crystal, case, functional, remark, ¹¹⁵In NQCC (C_Q) [MHz]
"a-InGaZnO4 (low density, 5.24 g/cc)", "In atom (bonded to 5 O; 3.73 Å from the defect) at interstitial H (charge -1; as H on metal; nearest metals Zn at 1.7 Å, Zn at 1.8 Å, Zn at 3.5 Å, Ga at 3.6 Å and In at 3.7 Å)", HSE06 on r²SCAN geometries, "such values missed their lab check, which had only other elements; a learned potential made the glass; usually not the lowest form at this charge; includes a lasting rearrangement of the glass", 233